r2SCAN + spin-orbit coupling gives holes in antiperovskite Ca3BiN (space group Pm-3m) (remark: The undoped crystal's own electrons and holes change the coefficient by 10 μV/K or more up to 10¹⁸ per cm³ at 600 K and up to 10¹⁹ at 900 K, and the second set's often at heavier doping and lower temperature too. Those values hang on the gap, and on giving electrons and holes the same relaxation time. r2SCAN usually makes a gap too narrow. HSE06 gives these bands a gap of 0.63 eV) a highest power factor over relaxation time (300 K) of 2.9 ×10¹⁰ W/(m K² s), a highest power factor over relaxation time (600 K) of 7.7 ×10¹⁰ W/(m K² s) and a highest power factor over relaxation time (900 K) of 14 ×10¹⁰ W/(m K² s).
HSE06 + spin-orbit coupling gives electrons in Al3O3N (space group Pnma) a highest power factor over relaxation time (300 K) of 2.5 ×10¹⁰ W/(m K² s), a highest power factor over relaxation time (600 K) of 7.0 ×10¹⁰ W/(m K² s) and a highest power factor over relaxation time (900 K) of 13 ×10¹⁰ W/(m K² s).
HSE06 + spin-orbit coupling gives electrons in Ca4PNSe (space group Cmcm) a highest power factor over relaxation time (300 K) of 3.0 ×10¹⁰ W/(m K² s), a highest power factor over relaxation time (600 K) of 8.2 ×10¹⁰ W/(m K² s) and a highest power factor over relaxation time (900 K) of 17 ×10¹⁰ W/(m K² s).
r2SCAN + spin-orbit coupling gives holes in Ag2MgSnS4 (space group I-4) (remark: The undoped crystal's own electrons and holes change the coefficient by 10 μV/K or more up to 10¹⁸ per cm³ at 900 K, and the second set's often at heavier doping and lower temperature too. Those values hang on the gap, and on giving electrons and holes the same relaxation time. r2SCAN usually makes a gap too narrow. HSE06 gives these bands a gap of 1.94 eV) a highest power factor over relaxation time (300 K) of 11 ×10¹⁰ W/(m K² s), a highest power factor over relaxation time (600 K) of 28 ×10¹⁰ W/(m K² s) and a highest power factor over relaxation time (900 K) of 40 ×10¹⁰ W/(m K² s).
HSE06 + spin-orbit coupling predicts that electrons in TlHCO2 (space group Pnna) has a highest power factor over relaxation time (with a coefficient of at least 100 microvolt per K, 300 K) of 4.3 ×10¹⁰ W/(m K² s).
r2SCAN + spin-orbit coupling predicts that holes in cubic AlSb has a highest power factor over relaxation time (with a coefficient of at least 100 microvolt per K, 600 K) of 18 ×10¹⁰ W/(m K² s) and a highest power factor over relaxation time (with a coefficient of at least 100 microvolt per K, 900 K) of 40 ×10¹⁰ W/(m K² s).
HSE06 + spin-orbit coupling gives electrons in Ag2As3 (space group C2/m) a highest power factor over relaxation time (300 K) of 11 ×10¹⁰ W/(m K² s), a highest power factor over relaxation time (600 K) of 34 ×10¹⁰ W/(m K² s) and a highest power factor over relaxation time (900 K) of 56 ×10¹⁰ W/(m K² s).
r2SCAN + spin-orbit coupling gives electrons in La2ScInO6 (space group P21/c) a highest power factor over relaxation time (300 K) of 9.1 ×10¹⁰ W/(m K² s), a highest power factor over relaxation time (600 K) of 13 ×10¹⁰ W/(m K² s) and a highest power factor over relaxation time (900 K) of 13 ×10¹⁰ W/(m K² s).
HSE06 + spin-orbit coupling gives electrons in AgZn2GaSe4 (space group I-42m) a highest power factor over relaxation time (300 K) of 1.4 ×10¹⁰ W/(m K² s), a highest power factor over relaxation time (600 K) of 3.9 ×10¹⁰ W/(m K² s) and a highest power factor over relaxation time (900 K) of 7.0 ×10¹⁰ W/(m K² s).
HSE06 + spin-orbit coupling predicts that electrons in ZnIn2TeS3 (space group P1) has a highest power factor over relaxation time (with a coefficient of at least 100 microvolt per K, 900 K) of 9.0 ×10¹⁰ W/(m K² s).
HSE06 + spin-orbit coupling predicts that holes in ZnAl2GeN4 (space group I-42m) has a highest power factor over relaxation time (300 K) of 29 ×10¹⁰ W/(m K² s), a highest power factor over relaxation time (600 K) of 75 ×10¹⁰ W/(m K² s) and a highest power factor over relaxation time (900 K) of 100 ×10¹⁰ W/(m K² s).
HSE06 + spin-orbit coupling gives electrons in TiCoBi (space group F-43m) a highest power factor over relaxation time (300 K) of 16 ×10¹⁰ W/(m K² s), a highest power factor over relaxation time (600 K) of 43 ×10¹⁰ W/(m K² s) and a highest power factor over relaxation time (900 K) of 71 ×10¹⁰ W/(m K² s).